DFT results

r2SCAN meta-GGA run on MgSc5Ni4 (space group P4/mmm, #123), (1 0 1) slab, 12.4 Å thick finished: average distance from each atom to its closest neighbor = 2.670 Å, distance between the top and bottom atomic planes of the slab = 11.69 Å, shortest interatomic distance = 2.512 Å
revTPSS run on LuTaO4 (space group I41/a) (remark: doubtful) finished: me* = 2.27 m₀
r2SCAN meta-GGA run on NiAs-type SnCu finished: unit-cell parameter a = 4.138 Å, c = 5.016 Å; vs lab value: a = 4.19, c = 5.086 Å (NiAs type)
r2SCAN meta-GGA run on Nb6WIr (space group Amm2, #38), point defect Sn_Nb (site 2 of 4), 16.7% Sn substitution finished: unit-cell parameter a = 4.451 Å, b = 7.054 Å, c = 8.910 Å, average distance from the impurity site to the 8 nearest atoms = 2.881 Å, relative change in mean atomic volume = 2.510 %
DFT (PBEsol) run on Cd2Zn3Hg3S2Te6 (space group C2) finished: formation energy per atom = -0.33 eV per atom
DFT-LDA run on Ta3NbV (space group C2/m, #12), (1 0 0) slab, 6.6 Å thick (remark: doubtful: it includes the strain energy of another functional's geometry) finished: specific surface energy = 3.12 J/m2
DFT (PBEsol) run on In6Sn7 (space group R-3m, #166), (0001) slab, 10.1 Å thick finished: N(E) within ~0.2 eV of EF = 0.537 states/eV per atom
r2SCAN meta-GGA run on Ta4V3Rh (space group P4/mmm, #123), point defect Mo_V (site 3 of 3), 1-in-12 replacement finished: substitutional energy = -0.45 eV
r2SCAN meta-GGA run on Sc5MnCu4 (space group P4/mmm, #123), (1 1 0) slab, 6.7 Å thick finished: average distance from each atom to its closest neighbor = 2.723 Å, distance between the top and bottom atomic planes of the slab = 4.627 Å, shortest interatomic distance = 2.634 Å
r2SCAN meta-GGA run on La3RhAg2In3 (space group P31m, #157), point defect Va_Ag (q = 0), vs. pure elements, 27 atoms/cell finished: defect formation energy = 0.86 eV
evGW0@r2SCAN run on Ba2P7I (space group P21/m) finished: calculated largest spacing between adjacent energy levels near the Fermi level = 2.777 eV, calculated occupied-unoccupied gap = 2.777 eV
SCAN+rVV10 run on 2H-MoTe2 (space group P63/mmc), Sc substituting for Mo, 1 in 8 (remark: doubtful: the moment doesn't fit the electron count, so bands are partly filled on this k-mesh) finished: total spin magnetic moment of the cell = 2.889 μB, largest local magnetic moment (spin contribution) = 0.797 μB
DFT (PBEsol) run on SrMgSi (space group Pnma, #62), (1 0 0) slab, 3.9 Å thick finished: calculated band gap = 0.00 eV
DFT-LDA run on RhBi4 (space group P4/nbm, #125), (1 1 0) slab, 13.3 Å thick (remark: doubtful) finished: N(E) within ~0.2 eV of EF = 0.504 states/eV per atom
HSE06 hybrid DFT run on Y6GaBi2 (space group P31m, #157), point defect Lu_Y (11-fold site), 1-in-18 replacement finished: N(E) within ~0.4 eV of EF = 0.987 states/eV per atom
BEEF-vdW run on TiPd2In (space group P63/mmc, #194), (11-20) slab, 8.7 Å thick finished: workfunction = 4.31 eV
PET-MAD-S 1.6+D3(BJ) (machine-learned potential) run on Ag2Al2TeSe3 (space group C2, #5) finished: cell volume per atom = 25.6 Å³ per atom
r2SCAN meta-GGA run on Hf4GaGeC2 (space group P-6m2), F substituting for C, 1 in 8 finished: substitutional energy = 0.01 eV
HSE06 hybrid DFT run on Ba9Ga4 (space group I4/m), (110) surface, 9.4 Å film (remark: doubtful: it includes the strain energy of another functional's geometry) finished: specific surface energy = 0.48 J/m2
DFT (PBEsol) run on BaEuFe2O5 (space group P4/mmm, #123), point defect Va_Fe (q = 0), 36-atom host supercell (remark: not the ground state) finished: N(E) within ~0.4 eV of EF = 1.031 states/eV per atom, degree of spin polarisation around EF = 41.18 %, total spin magnetic moment of the cell = 49.87 μB, largest local magnetic moment (spin contribution) = 6.249 μB
vdW-DF-cx run on WPtAu (space group P4/nmm, #129) (remark: doubtful: it includes the strain energy of another functional's geometry) finished: formation energy per atom = -0.13 eV per atom
GW (G0W0 from r2SCAN) run on W2SSeTe2 (space group P3m1) finished: calculated largest spacing between adjacent energy levels near the Fermi level = 0.713 eV, calculated occupied-unoccupied gap = 0.713 eV
MACE-MPA-0 (machine-learned potential) run on Hf3Cu2Zn3 (space group P-62m, #189), point defect Fe_Cu, 1-in-6 replacement (remark: doubtful: it relaxed to a cell whose proportions differ from the given one's by over 8%) finished: substitutional energy = -0.82 eV
PBEsol+D3(BJ) run on Mg3Zn2In (space group P4/mmm) (remark: doubtful: it includes the strain energy of another functional's geometry) finished: formation energy per atom = -0.08 eV per atom